r2SCAN meta-GGA gives Cd2Zn2Ti9N8 (space group No. 164) a volume of 11 Å³/atom.
HSE06+D3 predicts that GaSi3Se (space group No. 160) has a volume of 21 Å³/atom.